[optB88-vdW] alpha-KLuW2O8: calculated widest gap near the Fermi level = 3.542 eV, calculated gap between filled and empty levels = 3.542 eV